Computed values

Q: What does HSE give for CaIn2Si2 (P-3m1) (remark: doubtful: it includes the strain energy of another functional's geometry)?
A: The enthalpy of formation is -0.15 eV atom⁻¹.

Task: estimate the r2SCAN+D3(BJ) result for InAu₂CaS₄ (I4̄2m).
Answer: enthalpy of formation -0.84 eV atom⁻¹